Simulation summary

compound & space group & case & theory & volume [Å³/atom] \\
\hline
Cu5Sn3 & P-6m2 & - & SevenNet-0 (machine-learned potential) & 17.1 \\
AlCoLa$_{2}$O$_{6}$ & P4/mmm, No. 123 & P = 4 GPa & MACE-MPA-0 (machine-learned potential) & 11.1 \\